PET-MAD-S 1.6 (machine-learned potential) predicts that tetragonal ScGeS [P4/nmm] has a G_H of 62.04 GPa, an E_Hill of 154.0 GPa, a single-crystal elastic constant C11 of 197.0 GPa, a single-crystal elastic constant C12 of 67.50 GPa, a single-crystal elastic constant C13 of 51.05 GPa and a single-crystal elastic constant C33 of 163.9 GPa.

MACE-MPA-0 (machine-learned potential) gives monoclinic intermetallic V₄CrFe₃ [C2] a G_H of 73.98 GPa, an E_Hill of 195.8 GPa, a maximum zone-centre phonon frequency ω_max of the modelled cell of 255.2 cm-1, a Poisson's ratio (Voigt–Reuss–Hill average) of 0.324, a polycrystalline longitudinal sound velocity of 6.269 km/s and a transverse acoustic velocity v_T in polycrystalline form of 3.201 km/s.

r²SCAN gives tetragonal scandium silver telluride (ScAgTe₂) [P4̄2₁m] a G_H of 23.36 GPa, an E_Hill of 60.84 GPa, a single-crystal elastic constant C11 of 72.61 GPa, a single-crystal elastic constant C12 of 36.11 GPa and a single-crystal elastic constant C13 of 43.63 GPa.

PET-OMAD-S (machine-learned potential) predicts that SrYZn [I4/mmm] has a G_H of 14.33 GPa, an E_Hill of 37.15 GPa, a single-crystal elastic constant C11 of 46.84 GPa, a single-crystal elastic constant C12 of 22.36 GPa, a single-crystal elastic constant C13 of 20.95 GPa and a single-crystal elastic constant C33 of 51.33 GPa.

PET-OMat-S (machine-learned potential) gives tetragonal intermetallic Ta₂MoRh [P4/mmm] a G_H of 79.63 GPa, an E_Hill of 213.6 GPa, a single-crystal elastic constant C11 of 335.6 GPa, a single-crystal elastic constant C12 of 194.5 GPa, a single-crystal elastic constant C13 of 150.4 GPa and a single-crystal elastic constant C33 of 352.2 GPa.

In experiments on SiO2 (amorphous) at ambient pressure, the longitudinal speed of sound is 5.95 km/s and the transverse speed of sound is 3.76 km/s. In experiments on SiO2 (amorphous, fused quartz) at ambient pressure, the shear modulus is 31 GPa (293 K) and the Young's modulus is 72.4 GPa. In experiments on SiO2 (amorphous, vitreous) at ambient pressure, the Poisson's ratio is 0.17 (298 K). GGA-PBEsol predicts that orthorhombic silicon dioxide [C222₁] (at 4 GPa) has a G_H of 21.67 GPa, an E_Hill of 54.46 GPa, a Poisson's ratio (Voigt–Reuss–Hill average) of 0.257, a polycrystalline longitudinal sound velocity of 5.090 km/s and a transverse acoustic velocity v_T in polycrystalline form of 2.913 km/s.

HSE gives Ti3TaNb2W3Al3 [Imm2] a G_H of 77.41 GPa, an E_Hill of 204.6 GPa, a maximum zone-centre phonon frequency ω_max of the modelled cell of 350.8 cm-1, a mixing energy relative to TiNbWAl and TiTaWAl in the F4̄3m structure of -0.254 meV per atom, a Poisson's ratio (Voigt–Reuss–Hill average) of 0.321 and a polycrystalline longitudinal sound velocity of 5.504 km/s.

MACE-MPA-0 (machine-learned potential) predicts that trigonal TiWSiC₃ [P3m1] has a G_H of 61.03 GPa, an E_Hill of 164.5 GPa, a single-crystal elastic constant C11 of 283.3 GPa, a single-crystal elastic constant C12 of 122.3 GPa, a single-crystal elastic constant C13 of 119.9 GPa and a single-crystal elastic constant C33 of 332.3 GPa.